Simulation summary

1. GaSc2AlB2N6 (space group Cm, monoclinic): PBEsol (remark: doubtful: it includes the strain energy of another functional's geometry) energy of mixing from GaAl3B2N6 and GaSc3B2N6 in the Cm structure 17.67 meV/atom